Simulation summary

1. NbPt2Ni in I4/mmm, fixed HfPt2Ni cell: rev-vdW-DF2 net moment 0.00 μB/atom
2. CuAu-I-type PtMn: OFR2 net moment 0.00 μB/atom
3. Fe8Co4SiGe3 in P-43m: HISS (remark: doubtful: the cell isn't fully relaxed) net moment 1.84 μB/atom
4. La2FeAlS6 in Fm-3m: r2SCAN+rVV10 net moment 0.42 μB/atom
5. Co8BC3 in C2/m, spin-polarized, FM: optB86b-vdW (remark: doubtful) net moment 0.01 μB/atom
6. Co9ZnGa2 in P4/mmm, -4.5% biaxial strain in the (001) plane, other dimensions held: r²SCAN net moment 1.12 μB/atom
7. CuAs2O6 in P-1, uniaxially strained by -0.8% along [010]: rev-vdW-DF2 net moment 0.11 μB/atom
8. BaVAs2O8 in C2/m, (001) plane strained biaxially by +0.5%: PBEsol net moment 0.08 μB/atom
9. Mn5In in Cmmm, uniaxially strained by +2% along [010]: r²SCAN (remark: doubtful: it relaxed to a cell whose proportions differ from the given one's by over 8%) net moment 3.11 μB/atom
10. epsilon-Mn4N: r2SCAN+rVV10 net moment 2.78 μB/atom; vs experimental value: saturation moment per atom 0.2 μB
11. Mn2Cr3GaS8 in R-3m: rev-vdW-DF2 (remark: not the ground state) net moment 1.35 μB/atom
12. VMo2TaSe8 in P3m1, +0.75% uniaxial strain along [11-20]: HSE06 net moment 0.13 μB/atom
13. CrPt12Sn3 in P4/mmm: r²SCAN net moment 0.21 μB/atom
14. CrGa in Pm-3m, uniaxially strained by -0.8% along [111]: MS0 net moment 0.00 μB/atom
15. NbMn2Ga in Fm-3m: r²SCAN net moment 1.38 μB/atom
16. CrFe3 in R-3m: r²SCAN (remark: doubtful) net moment 1.50 μB/atom
17. MnO4 in P2/m, AFM, alternating (001) planes: LDA net moment 0.00 μB/atom
18. CoPt2Ni5 in Cmmm: OFR2 net moment 0.73 μB/atom
19. MnPtCu2 in P4/mmm, external pressure of 5 GPa: HISS net moment 1.19 μB/atom
20. GdPdSn in P-62m, fixed GdPdAl cell: LDA+U net moment 2.39 μB/atom
21. ZnCuMo2O8 in P-1, external pressure of 16 GPa: r2SCAN0 net moment 0.08 μB/atom
22. CsKMoOF5 in Imm2, (010) plane strained biaxially by +1%: PBEsol net moment 0.11 μB/atom
23. UPd2Sn3 in P6/mmm: PBEsol+D3(BJ) (remark: not the ground state) net moment 0.48 μB/atom
24. HfZrMoSe6 in R3: optB88-vdW net moment 0.21 μB/atom
25. Mn4CuC2As in P-6m2, on the lattice of Mn4AuC2As: PBEsol net moment 1.01 μB/atom
26. BaVF6 in R-3m: PBEsol net moment 0.12 μB/atom
27. TlMnBr3 in Pm-3m: LDA net moment 0.00 μB/atom
28. FePt3 in I4/mmm: HSE06 net moment 1.19 μB/atom; vs experimental value: FePt3 (disordered fcc, Fm-3m): saturation moment per atom 1 μB (disordered by cold working, low temperature)
29. Nb2MnTe4 in C2/m, collinear up-up-down state: PBEsol net moment 0.20 μB/atom
30. MnCo2B4 in Immm, 90° spin-spiral state: r²SCAN net moment 0.00 μB/atom
31. FeCo3 in Pm-3m, fixed TiCo3 cell: PBEsol+SOC net moment 1.86 μB/atom
32. MnIrCoAl in P4/nmm, +2.4% uniaxial strain along [001]: r²SCAN net moment 1.19 μB/atom